Simulation summary

Experiment gives undoped TiO2 (phase not stated) a band gap of 3.2 eV (bulk). N substituting for O (site 1 of 2) in TiO2 (Imma) (under +3% of biaxial strain in the (100) plane, 5% N) was studied in HSE03 (remark: doubtful), where its calculated widest gap near the Fermi level equals 1.994 eV.
Within MS2, AsGa6P5 (P3m1) is found to have a calculated widest gap near the Fermi level of 1.578 eV and a calculated gap between filled and empty levels of 1.578 eV.
Ti substituting for In (site 2 of 3) in InAlAs2 (P1) (1 in 6) was studied in HSE (remark: doubtful), where its calculated widest gap near the Fermi level equals 1.625 eV and its calculated gap between filled and empty levels equals 1.625 eV.
Within PBE0@PBE, a neutral selenium vacancy (V_Se) (site 3 of 3) in SSe3W2 (P-3m1) (36-atom cell) (remark: doubtful) is found to have a calculated widest gap near the Fermi level of 1.326 eV.
A neutral S vacancy in a sheet of PtS2 (under +2% of biaxial strain in its plane, 36-atom cell) was studied in HSE, where its calculated widest gap near the Fermi level equals 1.198 eV and its calculated gap between filled and empty levels equals 1.198 eV.
Experiment gives SiO2 (phase not stated) a band gap of 9.0 eV (300 K). alpha-cristobalite SiO2 (P41212) was studied in LAK, where its calculated widest gap near the Fermi level equals 5.902 eV and its calculated gap between filled and empty levels equals 5.902 eV.
AlGa2In3N6 (Cm) was studied in HSE, where its calculated widest gap near the Fermi level equals 1.801 eV and its calculated gap between filled and empty levels equals 1.801 eV.
Lead at the antimony position (Pb_Sb) (3-fold site) in I2SSb2Se (P21/m) (1 in 8) was studied in revPBE+D3(BJ), where its calculated widest gap near the Fermi level equals 1.426 eV and its calculated gap between filled and empty levels equals 0.000 eV.